Calculations on silver on the silicon site (Ag_Si) in β-SiC (3C polytype, charge -2, spin 1/2, about C3v symmetry, nucleus: C with 4 Si at 1.87 to 1.90 Å, 6.4 Å from the atom with the most spin, mean of 3 alike) with DD-PBE0 on HSE06 geometries yield an isotropic ¹³C hyperfine coupling a of 9.01 MHz, an axial ¹³C hyperfine coupling b (A∥ = a + 2b) of 1.38 MHz and a net spin on the atom (in its Voronoi cell) of 0.013 electrons.

Calculations on a complex of magnesium at a substitutional site and a vacancy (Mg_C–Vac_C) in cubic diamond (C) (charge -3, spin 1/2, about Ci symmetry, nucleus: C with 3 C at 1.49 to 1.51 Å and 1 Mg at 2.07 Å, with the most spin, mean of 2 alike) with r²SCAN on HSE06 geometries (remark: in a test radical the isotropic part was over 25% off the all-electron value) yield an isotropic ¹³C hyperfine coupling a of 83.6 MHz and an axial ¹³C hyperfine coupling b (A∥ = a + 2b) of 24.1 MHz.